Q: What does vdW-DF-C09 give for Co₂CrGaO₆ (cobalt chromium gallium oxide) (R3, no. 146) (+1.6% biaxial (0001) strain at constant perpendicular cell length)?
A: The max. atomic spin moment m_s is 2.482 Bohr magnetons.

Task: estimate the HSE12s result for Li2RhGa (F-43m) (-2.4% biaxial strain in the (001) plane) (remark: doubtful).
Answer: strain-induced change in total energy 1.591 meV/atom

Q: What does GGA-PBEsol give for AsAuF₆ (Fm3̄m, no. 225)?
A: The cell volume per atom is 18.5 A^3/atom.

Task: estimate the SevenNet-0 (machine-learned potential) result for NiAg4Cu3 (C2/m).
Answer: bulk modulus B 106 GPa